Simulation summary

tetragonal TaSmNaKO₅ (P4/nmm), Ni at the Ta position, defect formation energy minimized over growth conditions / r²SCAN with HSE06 band edges (remark: further charges may be stable) / formation energy with Fermi level in mid gap: 0.83 eV